Simulation summary

- C34H30N4S2 (space group P-1, #2): hybrid DFT (HSE06) theoretical VBM–CBM gap 0.81 eV
- Zr2Ir5Ga (space group Pbam, #55): DFT (r2SCAN) magnitude of the Ga quadrupole coupling constant 17.5 MHz, highest nuclear quadrupole resonance frequency of gallium 9.08 MHz
- Rb2SrMnBr6 (space group Fm-3m, #225): r2SCAN+U+rVV10 mean Bader basin volume V_Bader of Rb 33.3 Å^3, mean Bader basin volume V_Bader of Sr 18.2 Å^3, mean Bader basin volume V_Bader of Mn 11.8 Å^3, mean Bader basin volume V_Bader of Br 42.2 Å^3
- Sc8Ag2In (space group C2/m, #12): DFT (r2SCAN) C44 39.5 GPa, C55 16.6 GPa, C66 41.5 GPa, C15 -16.4 GPa, C25 -0.3 GPa, C35 13.2 GPa
- BaTi(AsO4)2 (space group C2/m, #12): GW (G₀W₀@r2SCAN) theoretical minimum direct energy gap 5.25 eV, quasiparticle weight at the valence band maximum 0.75, renormalisation factor Z at the conduction-band minimum 0.75, theoretical energy gap including spin-orbit interaction 5.17 eV, theoretical SOC-corrected minimum direct gap 5.25 eV
- CoMnCr2O6 (space group R3): r2SCAN+U shifted to the HSE06 gap n∞ 2.49, optical dielectric constant 6.22, n(589 nm) 2.75, double refraction at long wavelengths 0.010, birefringence at 589 nm 0.017, lowest photon energy with direct absorption coefficient α_dir ≥ 1 μm⁻¹ 2.64 eV
- Tl3Y2SbSe6 (space group C2/m), 121Sb Mössbauer spectrum: r2SCAN+rVV10 Sb Mössbauer isomer shift with respect to InSb -7.79 mm/s, eQV_zz(Sb) 1.51 mm/s, EFG Vzz (Sb) -3.45 ×10²¹ V/m², asymmetry parameter of the electric field gradient at Sb 0.06
- Mg6Ag5 (space group Immm): DFT (r2SCAN) average QTAIM charge of Mg 1.50 e, average QTAIM charge of Ag -1.80 e
- ordered MgTe0.5Se0.5 (space group R3m, #160): r2SCAN+rVV10 effective mass of conduction electrons within the a–b plane 0.23 m₀, conduction-band effective mass along c 0.22 m₀
- ScTi2Nb (space group P4/mmm): DFT (r2SCAN) E_form 0.08 eV atom⁻¹
- K4CeTb3S8 (space group R-3m, #166): r2SCAN+rVV10 effective mass of conduction electrons within the a–b plane 0.61 m₀, conduction-band effective mass along c 0.80 m₀
- K3TlPa2Se6 (space group C2/m, #12): r2SCAN+rVV10 electron effective mass 13.00 m₀
- ordered Mg0.625Zn0.375 (space group Cmmm, #65): DFT (r2SCAN) Fermi-level DOS projected onto Zn 3d orbitals (per eV per Zn atom) 0.004
- LaMnIn4 (space group Pmma, #51): DFT (r2SCAN) electron occupation of the 5s subshell per indium atom 1.2, centroid of the occupied In 5s PDOS (EF = 0) -5.53 eV, electron occupation of the 5p subshell per indium atom 2.1, centroid of the occupied In 5p PDOS (EF = 0) -3.00 eV
- C12H6N2O9Re2 (space group P-1): r2SCAN+rVV10 volume per atom 12.8 A^3/atom
- GaCrNbO6 (space group P42nm, #102): r2SCAN+U magnitude of the Cr quadrupole coupling constant 30.0 MHz, highest nuclear quadrupole resonance frequency of chromium 15.4 MHz, EFG Vzz (Nb) 5.98 ×10²¹ V/m², asymmetry parameter of the electric field gradient at Nb 0.17, magnitude of the Nb quadrupole coupling constant 46.2 MHz, highest nuclear quadrupole resonance frequency of niobium 7.69 MHz